## amorphous SiO2 with 2.1 OSiMe3 and 2.1 OH per nm², surface Si atom (bonded to 4 O; 3.9 Å below the surface's top heavy atom)
r²SCAN on r²SCAN+rVV10 geometries results
remark: one small patch, and a learned potential made the glass; the surface is metastable, as it has a lower form
ground-state QTAIM charge of Si: 3.22 e
Bader charge on core-ionised Si, counting the hole's positive charge: 3.48 e

## bare Si(100) slab with p(2×2) dimer buckling, surface Si atom (bonded to 3 Si, and to Si of the adsorbate; 0.2 Å below the adsorbate-free surface's top heavy atom) beside reacted SiMe3F (split into C3H9Si (on Si) and F (on Si)), coverage = 0.85/nm2
r²SCAN on r²SCAN+rVV10 geometries results
remark: other products may be lower
ground-state QTAIM charge of Si: -0.13 e
Bader charge on core-ionised Si, counting the hole's positive charge: -1.47 e